Calculations on ordered Mg₀.₅Zn₀.₅Se (space group P3m1, trigonal) with GGA-PBE yield a softest optical mode frequency at q = 0 (negative if unstable) of 52.75 cm-1, an average ε∞ of 5.868 and a directionally averaged long-wavelength refractive index of 2.422.
With PW91, we obtain for LuNi2 Laves phase (space group Fd-3m) (+1.6% uniaxial strain along [001], other dimensions held) a near-Fermi-level density of states (DOS, window half-width ≈ 0.2 eV) of 0.693 states/eV per atom.
With LDA, we obtain for MgHg3Zn2Te6 (space group P3m1) (remark: doubtful: it includes the strain energy of another functional's geometry) a formation energy from the elements of -0.32 eV atom⁻¹.
Calculations on a two-dimensional structure of OPb (biaxial strain ε∥ = +1%) with PET-OMat-S (machine-learned potential) yield an E(ε) − E(0) of 0.895 meV/atom and a mean in-plane 2D stress (positive = tensile) of 0.397 N/m.